Computed values

compound; space group; method; D(EF) [per eV per atom]
Al3CuPd2Y3; P-62m; r2SCAN meta-GGA; 0.50
Ru5Zr4Mg; P4/mmm; r2SCAN meta-GGA; 0.37
Nb5ZrC5; C2/m; r2SCAN meta-GGA; 0.33
AuAg3Ba3; C2/m; r2SCAN meta-GGA; 0.65
Ir4Ba3Ge4; I-43m; r2SCAN meta-GGA; 0.57
NbPtNiO6; P42nm; r2SCAN+U; 0.30
WB2; R-3m; r2SCAN meta-GGA; 0.30
ordered CaAu3Ge0.5Si0.5; Pmmn; r2SCAN meta-GGA; 0.29
AgPt3B; P-6m2; r2SCAN meta-GGA; 0.31
Hf2SbSe6; C2/m; r2SCAN+rVV10; 0.22
Ni7GaB2; I4/mmm; r2SCAN meta-GGA; 0.56
Ga4IrNi3; I4/mmm; r2SCAN meta-GGA; 0.42
GaCuCaGe2; I-4m2; r2SCAN meta-GGA; 0.21
AlPd12Ti3; P4/mmm; r2SCAN meta-GGA; 0.17
Zr2ScP; Cmcm; r2SCAN meta-GGA; 0.53
InAgPdHf; F-43m; r2SCAN meta-GGA; 0.36